We ran r2SCAN on In2Ga2BAs5 [I-4m2, #119] and found that its formation energy is -0.18 eV per atom.
We ran r²SCAN+D3(BJ) on ZrPt2Se4Te2 [Cm] and found that its a is 19.08 Å, its length of lattice vector b is 3.811 Å, its length of lattice vector c is 6.034 Å, its ρ is 7.968 g/cm³, its mean nearest-neighbour (NN) spacing is 2.584 Å and its angle between the a and c axes of the conventional cell is 90.83 deg.
When CuZnBi [F-43m, #216] is calculated with WC, the DOS near E_F (about ±0.4 eV) is 0.328 states/eV per atom.
We ran HSE12 on the (11-20) surface of Li6NCl3 [P-3m1] (3.6 Å film) and found that its computed electronic band gap is 2.54 eV.
When the neutral germanium vacancy (VGe) (8-fold site) in BaMg4Ge3 [P4/mmm, #123] (32-atom cell, μ_i = μ_i(pure element)) is calculated with r²SCAN+SOC (remark: doubtful: it includes the strain energy of another functional's geometry), the energy of formation is 2.61 eV.
When the TiRhCu2(100) surface [I4/mmm, #139] (7.1 Å thick film) is calculated with r2SCAN, the computed electronic band gap is 0.00 eV.
When Fr2AgInCl6 [Fm-3m, #225] is calculated with RS-DDH, the computed largest eigenvalue gap in the neighborhood of the Fermi level is 3.454 eV and the computed ε(lowest unoccupied) − ε(highest occupied) is 3.454 eV.
When Ru3Co3Ni2 [Pmm2, #25] is calculated with r2SCAN (remark: doubtful), the atomic volume is 11.9 Å³/atom.
When a neutral native zinc interstitial (Zn_i) in Cd3ZnS4 [Amm2, #38] (32-atom cell, μ_i = μ_i(pure element)) is calculated with HSE06, the energy of formation is 2.59 eV.
We ran HSEsol on the Ca3N2(11-20) surface [P-3m1, #164] (11.5 Å thick film) (remark: doubtful: it includes the strain energy of another functional's geometry) and found that its E_surf is 1.16 J m-2.
We ran PBEsol on a neutral germanium-on-cadmium antisite (GeCd) in Na2CdGeO4 [I-4, #82] (40 atoms per supercell) and found that its computed largest eigenvalue gap in the neighborhood of the Fermi level is 1.378 eV and its computed ε(lowest unoccupied) − ε(highest occupied) is 1.378 eV.
We ran BEEF-vdW on a neutral Ba vacancy in Ba2WAlO6 [I4/mmm] (30-atom cell) and found that its DOS near E_F (about ±0.4 eV) is 0.356 states/eV per atom.
When Ca2Ni3CuGa4 [P-4m2, #115] is calculated with r2SCAN, the a is 4.188 Å and the length of lattice vector c is 9.523 Å.
We ran PBEsol on substitutional arsenic on the sulfur site (AsS) (next to 3 Ba, 1 Ca and 2 Sr) in Ba2SrCaS4 [P2/m, #10] (substitution level 1/16) and found that its total spin moment per cell is 1 μB and its maximum local spin moment is 0.527 μB.
We ran rVV10 on MgPbBr4 [P2/m, #10] and found that its bulk modulus B_0 is 20 GPa.
We ran HSE06+D3 on substitutional sulfur on the oxygen site (SO) (site 2 of 3) in NO3Br [P212121, #19] (dopant: S, 8.33%) and found that its computed largest eigenvalue gap in the neighborhood of the Fermi level is 3.595 eV and its computed ε(lowest unoccupied) − ε(highest occupied) is 3.595 eV.
When a neutral interstitial oxygen atom (O_i) in In4TeSe2S [Pm, #6] (32-atom cell, μ_i = μ_i(pure element)) is calculated with r²SCAN+D3(BJ)-ATM, the energy of formation is -1.75 eV.
When substitutional iron on the platinum site (FePt) in fluorite-type PtAl2 (substitution level 1/16) is calculated with PBEsol, the substitution energy E_sub is 2.69 eV.
We ran r2SCAN on the Mn3Fe2Co2(11-20) surface [R3m, #160] (4.8 Å thick film) and found that its magnetic moment is 2.80 μ_B/atom.
We ran mTASK on a sheet of HfZr2S3Se3 (remark: doubtful) and found that its EA is 4.50 eV.
We ran rigid-ion Morse (force field) on SrMg3ZnO5 [Cm, #8] and found that its bulk modulus B_0 is 103 GPa.
We ran HSE06+D3(BJ) on a sheet of Hf2TiTe6 [C2/m] (2 layers) and found that its E_vac − E_F is 4.80 eV.
When a neutral germanium-on-rhodium antisite (GeRh) in BaPdRhGe2 [I-4m2, #119] (25 atoms per supercell) is calculated with r2SCAN, the avg. 1NN radial relaxation around the defect (+ outward, − inward) is 0.107 Å and the largest displacement magnitude among host-lattice atoms is 0.116 Å.
We ran PBEsol+DMFT on Cr5Al [Cmmm, #65] and found that its maximum PM-phase persistent d-shell moment is 0.702 μB, its maximum equal-time d-shell moment is 2.103 μB and its mass enhancement m*/m is 1.561.
We ran HSE06 on a neutral native oxygen interstitial (O_i) in CdFe2O4 [I41/amd, #141] (28-atom cell, μ_i = μ_i(pure element)) and found that its energy of formation is 1.79 eV.
We ran HISS on the Fr2MgF4(100) surface [I4/mmm, #139] (4.2 Å thick film) and found that its ionisation energy is 8.41 eV.
We ran PBEsol on substitutional sulfur on the oxygen site (SO) (1-fold site) in Bi2TiO5 [Cmc21, #36] (substitution level 1/20) and found that its substitution energy E_sub is 2.63 eV.
We ran OFR2 on Ag substituting for Rh (site 1 of 2) in Rh3Ni2CuAl6 [C2/m] (1 in 9) (remark: doubtful: it includes the strain energy of another functional's geometry) and found that its substitution energy E_sub is 2.24 eV.
We ran PBEsol on the Sc3Co2Zn(101) surface [P4/mmm, #123] (11.8 Å thick film) and found that its computed electronic band gap is 0.00 eV.
When substitutional aluminum on the gallium site (AlGa) (5-fold site) in LaZnGa3 [I4mm, #107] (substitution level 1/15) is calculated with HSE03, the DOS near E_F (about ±0.4 eV) is 0.228 states/eV per atom.
When a sheet of Zr2SSe3 [Pmn21] (1 layer) is calculated with HSE06+D3, the EA is 5.03 eV.
We ran r2SCAN on the neutral silver vacancy (VAg) in a sheet of AgBSe2 (32 atoms per supercell) and found that its computed largest eigenvalue gap in the neighborhood of the Fermi level is 1.773 eV and its computed ε(lowest unoccupied) − ε(highest occupied) is 0.000 eV.